Simulation summary

| Formula | Symmetry | Functional | Result |
|---|---|---|---|
| Ba3HfSb2O9 | P3m1, No. 156 | r²SCAN | net moment 0.0 μB per atom |
| HfNbMo4 | P4/mmm, No. 123 | r²SCAN | theoretical band gap 0.0 eV |